Simulation summary

- Cl adatom on W(110): RPBE//rev-vdW-DF2 (remark: the same calculation in rev-vdW-DF2 missed its lab check) adsorption energy (negative if bound) -3.68 eV, formation energy (against HCl(g) and H2(g)) -1.48 eV
- SiMe3F adsorbed on bare anatase TiO2(101), 0.86 intact molecules per nm²: r²SCAN+rVV10 (remark: at best metastable, as a reacted form is lower in r2SCAN+rVV10) shortest bond from adsorbate F to surface Ti 2.21 Å, largest change in Si-F bond length on adsorption 0.045 Å, largest change in Si-C bond length on adsorption -0.011 Å
- La₂Si₂O₇ (amorphous), reaction Si-O + H2O → Si-OH + H-O of one molecule with one Si-O bond, for cleavage of one typical Si–O bond of length 1.6 Å, Si center bound to 4 O, departing O bound to 1 Si and 2 La, angles at O of 124° and 134° to the bond: rev-vdW-DF2 on r²SCAN+rVV10 geometries (remark: not checked against measurements; a learned potential made the glass; other bonds change too; the search is unsure in glasses with a metal) energy of the molecule beside the bond before it reacts (relative to the free gas and the empty glass) -0.52 eV
- gaseous Ta(OH), name: hydroxotantalum: ωB97X-D3(BJ) Ta-O distance 1.826 Å
- amorphous Si2N2O, reaction Si-O + NH3 → Si-NH2 + H-O of one molecule with one Si-O bond, at one 1.61 Å bond picked as typical, with the attacked Si bonded to 3 O and 1 N, and the leaving O to 2 Si at an angle of 122° to the bond: r²SCAN+rVV10 (remark: this method missed its lab check on reaction energies; a learned potential made the glass; other bonds change too; the attacked bond doesn't fully break) reaction energy (from the free gas and the empty glass, negative if favourable) 1.91 eV
- two-atom system of uncharged P and Y in free space, most stable electronic state found within the spin-unrestricted approach: scalar-relativistic MP2 (remark: less sure, as one determinant describes the pair poorly; unlike r2SCAN's) net number of unpaired spins (1.4 Å apart) 0.00
- the reaction CC(O)CHC(CF2)O* → CHC(CF2)O* + CCO* on Cu(111): optB88-vdW//rev-vdW-DF2 (remark: not checked against measurements) reaction energy (each species adsorbed separately) -0.23 eV
- the gas-phase dissociative ionization e⁻ + TaI4 → TaI3⁺ + I + 2 e⁻: PBE0-D3(BJ)//ωB97X-D3(BJ) (remark: not checked against measurements; includes a large, rough spin-orbit shift) thermochemical threshold energy at 0 K 10.17 eV
- the reaction MoOI* → MoO* + I* on Mo(110): rev-vdW-DF2 Mo-I distance in the transition state (breaking bond) 3.26 Å, magnitude of the transition state's imaginary frequency (rigid slab) 34 cm-1, net Bader charge on the adsorbate in the transition state -1.20 e, zero-point correction to the forward barrier -0.01 eV
- the gas-phase dissociation InMe(OAc) → InMe + OAc: PBE0-D3(BJ)//ωB97X-D3(BJ) (remark: not checked against measurements) bond dissociation energy at 0 K 2.77 eV
- the gas-phase abstraction MoCl5 + SiH3 → MoCl4 + SiH3Cl: collision theory for hard spheres 5 Å across (remark: not checked against measurements; no saddle was found, and the real rate may be far lower) log10 of an upper bound on the rate constant in cm³ molecule⁻¹ s⁻¹ (100 °C, high-pressure limit) -9.4, log10 of an upper bound on the rate constant in cm³ molecule⁻¹ s⁻¹ (200 °C, high-pressure limit) -9.3, log10 of an upper bound on the rate constant in cm³ molecule⁻¹ s⁻¹ (300 °C, high-pressure limit) -9.3, log10 of an upper bound on the rate constant in cm³ molecule⁻¹ s⁻¹ (400 °C, high-pressure limit) -9.3
- monoclinic zirconia, Fe at the Zr position (FeZr), charge +1, spin 5/2, about C1 symmetry, nucleus: O with 1 Fe at 1.97 Å and 3 Zr at 2.21 to 2.36 Å, 1.97 Å from the atom with the most spin: HSE06 isotropic ¹⁷O hyperfine coupling a -2.94 MHz, axial ¹⁷O hyperfine coupling b (A∥ = a + 2b) 1.57 MHz, quadrupole coupling eQVzz/h of ¹⁷O -4.08 MHz, field-gradient asymmetry η 0.26, net spin on the atom (in its Voronoi cell) -0.001 electrons, net s spin on the atom (in its PAW sphere) 0.001 electrons